DFT results

ordered Mg0.75Hg0.25O (No. 31) by r2SCAN+rVV10 -> phononic thermal conductivity κ_ph parallel to the crystallographic a axis at 300 K from the BTE at the r2SCAN level 10.68 W m⁻¹ K⁻¹, b-axis lattice thermal conductivity at 300 K from the Boltzmann transport equation with r2SCAN 8.18 W m⁻¹ K⁻¹, c-axis lattice thermal conductivity at 300 K from the Boltzmann transport equation with r2SCAN 13.35 W m⁻¹ K⁻¹, κ-weighted median phonon MFP (r2SCAN, BTE, 300 K) 37.8 nm, directionally averaged lattice thermal conductivity κ_l at 300 K for a monoisotopic composition (Peierls–Boltzmann equation, r2SCAN) 11.07 W m⁻¹ K⁻¹, Γ_4ph/Γ_total of heat-carrying phonons at 300 K (r2SCAN, BTE) 15.0 %
Cs2MgS2 (Ibam) by HSE06 -> magnetic moment 0.00 μB/atom
MnFeGe (No. 164), j: 0.98, double counting: fixed, bands: r2scan, kelvin: 600 by r2SCAN+DMFT at 600 K with J = 0.98 eV and a fixed double counting, paramagnetic, with an assumed rate for phonons -> ρ (paramagnetic, DMFT, T = 600 K) 187 μΩ-cm, Seebeck coefficient S of the paramagnetic phase at T = 600 K from DMFT -17 μV K⁻¹
LaNbSi3 (No. 107) by r2SCAN with the coupling to phonons -> γ (r2SCAN) 15.35 mJ/(mol K²)